First-principles data

With r2SCAN+D3(BJ), we obtain for a neutral Cu interstitial in CdHg2S2Se (space group C2) (24-atom cell, from the pure elements) a defect formation enthalpy ΔH_f of 1.25 eV.
With mBEEF, we obtain for the (100) surface of In2GaAsSb2 (space group I-4m2) (11.0 Å film) (remark: doubtful: it includes the strain energy of another functional's geometry) a surface formation energy of 0.48 J/m2.